Calculated properties

B3LYP gives GaGeNaSSe3 (P1) a mixing enthalpy with respect to I-4 NaGaGeS4 and I-4 NaGaGeSe4 of 1.246 meV/atom.